DFT results

At the HSE06 level, ZrO(SeO₃) (P2₁2₁2₁) shows a theoretical band gap of 5.23 eV.